DFT results

harmonic transition-state theory on rev-vdW-DF2 run on reaction HMe-amd* → Me-amd* + H* on Si-terminated NiSi2(111), HMe-amd: N,N'-dimethylacetamidine, Me-amd: N,N'-dimethylacetamidinate (remark: this method missed its lab check on barriers) finished: decadic logarithm of the forward rate coefficient in s⁻¹ at 200 °C = 6.6, decadic logarithm of the forward rate coefficient in s⁻¹ at 300 °C = 7.6, decadic logarithm of the forward rate coefficient in s⁻¹ at 400 °C = 8.4, log10 of the backward rate constant in site⁻¹ s⁻¹ at 300 °C and unit coverages = 4.6, log10 of the reaction probability per gas-surface collision at 300 °C = 0.0
DFT-PBEsol run on clean Si(001)-(2×1) surface, band of the umbrella of SiH3 bonded to Ge (one mode per cell) at the reacting site after the step SiH4(g) → SiH3* + H* (at neighbouring atoms of two dimers in one row (bare Si and bare Ge)), 2.4 nm² per periodic cell (remark: not checked against measurements; the product may have lower forms) finished: per-cell infrared absorption intensity for light polarized normal to the surface = 130 km/mol
RPBE//r2SCAN+rVV10 run on gaseous GaH2F (remark: only r2SCAN+rVV10 has a lab check's verdict) finished: dimerisation energy per dimer, negative if bound = -1.21 eV
rev-vdW-DF2 run on CH3CH2CHC* → CH3CHCHC* + H* on the Al-terminated RuAl(100) surface (remark: not checked against measurements) finished: ΔE_rxn (species adsorbed separately) = -0.05 eV